Computed values

When the neutral C interstitial in rock salt InN [No. 225] (cell size N_atoms = 32) is calculated with PBE, the electronic density of states near the Fermi level (within about 0.4 eV) is 0.128 states/eV per atom.

We ran rev-vdW-DF2 on a neutral Ru vacancy (site 1 of 4) in Ru4PdNi3Si4 [No. 6] (cell size N_atoms = 24) and found that its electronic density of states near the Fermi level (within about 0.4 eV) is 0.701 states/eV per atom.

When a neutral Al-on-Co antisite in CoAl2 [No. 164] (cell size N_atoms = 27) is calculated with PBEsol, the electronic density of states near the Fermi level (within about 0.4 eV) is 0.638 states/eV per atom, the M_tot per cell is 0.007 μ_B and the largest atomic spin magnetic moment is 0.001 μ_B.

When a Ti substitutional on Sc in L12 ScAl3 (doped with 25% titanium) is calculated with r²SCAN+D3(BJ), the electronic density of states near the Fermi level (within about 0.4 eV) is 0.291 states/eV per atom.

We ran PBE+D3(BJ) on NbWS3Se [No. 156] (remark: doubtful) and found that its electronic density of states near the Fermi level (within about 0.4 eV) is 0.389 states/eV per atom.

When a neutral N-on-C antisite in Nb3CN2 [No. 38] (cell size N_atoms = 30) is calculated with r2SCAN, the electronic density of states near the Fermi level (within about 0.4 eV) is 0.355 states/eV per atom.

When PdAsBr [P212121] is calculated with PBE, the electronic density of states near the Fermi level (within about 0.4 eV) is 0.420 states/eV per atom.

We ran r2SCAN on CoAs [Pnma] and found that its electronic density of states near the Fermi level (within about 0.4 eV) is 0.515 states/eV per atom.

We ran PBE on a nanosheet of WVS4 and found that its electronic density of states near the Fermi level (within about 0.4 eV) is 0.459 states/eV per atom.

When a S substitutional on P (site 3 of 6) in Nb4CP3 [No. 156] (doped with 5.56% sulfur) is calculated with PBE, the electronic density of states near the Fermi level (within about 0.4 eV) is 0.483 states/eV per atom.

We ran r²SCAN+rVV10 on an I substitutional on Te (site 2 of 2) in Sn2SSeTe2 [No. 156] (site fraction 1/8) and found that its electronic density of states near the Fermi level (within about 0.4 eV) is 0.285 states/eV per atom.

We ran r²SCAN+SOC on a Ge substitutional on Si (site 2 of 4) in TiPt3Si4 [No. 6] (site fraction 1/16) and found that its electronic density of states near the Fermi level (within about 0.4 eV) is 0.444 states/eV per atom.